DFT results

Within r2SCAN, Sm2Ta2O7Cl2 (C2/m) is found to have a formation energy of -3.29 eV/atom.

The H interstitial in C49 titanium disilicide was studied in r2SCAN, where its binding energy of one added H atom equals -1.15 eV, its volume that one added H atom takes up equals 4.0 Å³ and its change of the cell's net moment with one H atom added equals 0.00 μB.

the (10-14) Y2GeS surface (R-3m) was studied in r2SCAN, where its surface energy equals 0.76 J/m2.

Within r2SCAN, the N interstitial in HfGe (Pnma) is found to have a binding energy of one added N atom of -0.29 eV, a volume that one added N atom takes up of 9.7 Å³ and a change of the cell's net moment with one N atom added of 0.00 μB.

Within r2SCAN, the (3 3 1) cubic Laves phase YIr2 surface is found to have a surface energy of 2.12 J/m2.

CaGa2Sb2O7 (R32) (face: (0 0 1)) was studied in a search for surface states (r2SCAN) (remark: may differ on a face or cut of like energy), where its computed gap at the face equals 2.94 eV.

Within r2SCAN+U, scaled to measurement, double perovskite calcium orthotellurate is found to have an energy of Mn²⁺'s emission from r2SCAN+U of 2.18 eV.

Within LDA, Mo2GaC MAX phase (P63/mmc) is found to have a volume of 12.8 Å³/atom.